HSE06 ΔSCF on r²SCAN geometries run on InGaZnO₄ (P2/m), V_Ga–V_O center, Ga and Zn ordered in rows, charge -1, on the O site with 2 Ga at 1.88 to 2.15 Å and 2 Zn at 1.97 Å, atom: Zn with 5 O at 1.95 to 2.11 Å, 3.0 Å from the defect (remark: such values missed their lab check, which had only other elements) finished: core-level Zn 2p binding-energy shift (relative to the perfect crystal) = -0.95 eV
HSE06 ΔSCF on r²SCAN geometries run on amorphous In-Ga-Zn oxide (In:Ga:Zn = 2:1:1), nearest metal to an H on metal at interstitial H (charge -1) (remark: not checked against measurements; a learned potential made the glass; without the cell's charged background, about 0.2 eV higher per unit of positive charge; some sites include a lasting rearrangement of the glass; most sites probably have a lower form) finished: core-level Zn 2p binding-energy shift (relative to its element's mean in the defect-free film, highest of 10 sites where that is Zn) = 0.27 eV
HSE06 ΔSCF on r²SCAN geometries run on non-crystalline In–Ga–Zn oxide with [In]:[Ga]:[Zn] = 2:2:1, Zn atom (with a share of the trapped electrons; neighbours O at 1.95, 2.12 and 2.29 Å; nearest metal Zn at 2.50 Å; 2.57 Å from the defect) at interstitial H (charge -1; as a hydroxyl; nearest metals Ga at 2.4 Å, Zn at 2.6 Å, Zn at 2.6 Å, In at 2.8 Å and Ga at 2.9 Å) (remark: not checked against measurements; a learned potential made the glass; it may ionize in a larger cell; metals trap two of the electrons, and in HSE06 such forms are almost never as stable as charge +1; without the cell's charged background, about 0.2 eV higher per unit of positive charge) finished: core-level Zn 2p binding-energy shift (relative to its element's mean in the defect-free film) = -0.28 eV
LAK ΔSCF on r²SCAN geometries run on non-crystalline In–Ga–Zn oxide with [In]:[Ga]:[Zn] = 5:1:6, Zn atom (neighbours O at 1.93, 1.96, 1.99 and 2.02 Å; nearest metal Zn at 2.76 Å), defect-free, melt-quenched sample 3 (remark: not checked against measurements; a learned potential made the glass) finished: core-level Zn 2p binding-energy shift (relative to its element's mean in the defect-free film) = -0.11 eV
HSE06 ΔSCF on r²SCAN geometries run on amorphous In-Ga-Zn oxide (In:Ga:Zn = 1:4:1), Zn atom (with a share of the trapped electrons; neighbours O at 1.99, 2.05, 2.15 and 2.20 Å; nearest metal Ga at 2.40 Å; 3.17 Å from the defect) at an O vacancy holding one H (charge -1; as H on metal; the missing O was bonded to 3 Ga; nearest metals Ga at 1.8 Å, Ga at 2.2 Å, Ga at 2.4 Å, Ga at 2.8 Å and Zn at 3.2 Å) (remark: not checked against measurements; a learned potential made the glass; it may ionize in a larger cell; metals trap two of the electrons, and in HSE06 such forms are almost never as stable as charge +1; without the cell's charged background, about 0.2 eV higher per unit of positive charge) finished: core-level Zn 2p binding-energy shift (relative to its element's mean in the defect-free film) = -0.59 eV
r²SCAN ΔSCF run on non-crystalline In–Ga–Zn oxide with [In]:[Ga]:[Zn] = 2:1:2, Zn atom (with a share of the trapped electrons; neighbours O at 2.01, 2.14 and 2.16 Å; nearest metal In at 2.66 Å; 2.72 Å from the defect) at interstitial H (charge -1; as a hydroxyl; nearest metals Zn at 2.5 Å, In at 2.6 Å, Ga at 2.6 Å, Zn at 2.6 Å and Zn at 2.7 Å) (remark: not checked against measurements; a learned potential made the glass; it may ionize in a larger cell; metals trap two of the electrons, and in HSE06 such forms are almost never as stable as charge +1; without the cell's charged background, about 0.2 eV higher per unit of positive charge) finished: core-level Zn 2p binding-energy shift (relative to its element's mean in the defect-free film) = 0.24 eV
HSE06 ΔSCF on r²SCAN geometries run on wurtzite ZnO (P63mc), N on O's site next to interstitial H, charge 0, atom: Zn with 3 O at 1.98 to 1.99 Å and 1 N at 2.02 Å, 2.0 Å from the defect (remark: such values missed their lab check, which had only other elements) finished: core-level Zn 2p binding-energy shift (relative to the perfect crystal) = 0.23 eV
r²SCAN ΔSCF run on non-crystalline In–Ga–Zn oxide with [In]:[Ga]:[Zn] = 3:1:2, Zn atom (neighbours O at 1.85, 1.89 and 1.96 Å; nearest metal Zn at 2.98 Å; 2.19 Å from the defect) at an O vacancy (charge +2; the missing O was bonded to 1 In and 2 Zn; nearest metals Zn at 2.2 Å, In at 2.6 Å, Zn at 2.9 Å, Zn at 3.2 Å and In at 3.2 Å) (remark: not checked against measurements; a learned potential made the glass; without the cell's charged background, about 0.2 eV higher per unit of positive charge) finished: core-level Zn 2p binding-energy shift (relative to its element's mean in the defect-free film) = 0.79 eV
r²SCAN ΔSCF run on non-crystalline In–Ga–Zn oxide with [In]:[Ga]:[Zn] = 10:1:1, Zn atom (neighbours O at 1.89, 1.93, 1.95 and 2.24 Å; nearest metal In at 2.99 Å), defect-free, melt-quenched sample 2 (remark: not checked against measurements; a learned potential made the glass) finished: core-level Zn 2p binding-energy shift (relative to its element's mean in the defect-free film) = 0.09 eV
LAK ΔSCF on r²SCAN geometries run on non-crystalline In–Ga–Zn oxide with [In]:[Ga]:[Zn] = 1:3:6, Zn atom (with a share of the trapped electrons; neighbours O at 1.99, 2.00 and 2.07 Å; nearest metal Zn at 2.50 Å; 1.88 Å from the defect) at an O vacancy (charge 0; the missing O was bonded to 1 Ga and 3 Zn; nearest metals Zn at 1.5 Å, Zn at 1.6 Å, Zn at 1.9 Å, Ga at 2.6 Å and Zn at 3.1 Å) (remark: not checked against measurements; a learned potential made the glass; includes a lasting rearrangement of the glass) finished: core-level Zn 2p binding-energy shift (relative to its element's mean in the defect-free film) = -0.21 eV
LAK ΔSCF on r²SCAN geometries run on non-crystalline In–Ga–Zn oxide with [In]:[Ga]:[Zn] = 1:3:2, Zn atom (neighbours O at 2.01, 2.04, 2.10, 2.10 and 2.19 Å; nearest metal Zn at 3.01 Å), defect-free, melt-quenched sample 5 (remark: not checked against measurements; a learned potential made the glass) finished: core-level Zn 2p binding-energy shift (relative to its element's mean in the defect-free film) = -0.08 eV
HSE06 ΔSCF run on amorphous Al₂O₃ on an amorphous InGaZnO₄ substrate, Zn atom (bonded to 3 O at 2.04 to 2.18 Å and 1 Ga at 2.41 Å; 3.4 Å from the defect's centre; 1.8 Å into the amorphous InGaZnO4 from the interface) at C on O's site with added H (charge +3; 0.3 Å into the amorphous InGaZnO4 from the interface) in a stack (remark: atoms' shifts narrowly missed their lab check; one small model of the interface; includes a wider rearrangement of the stack; atoms move off their sites; a lower structure may be missing) finished: core-level Zn 2p binding-energy shift (relative to the same atom without the defect) = 0.37 eV